Task: estimate the MACE-MPA-0 (machine-learned potential) result for CoInF6 (R-3, rhombohedral).
Answer: atomic volume 15.3 Å3/atom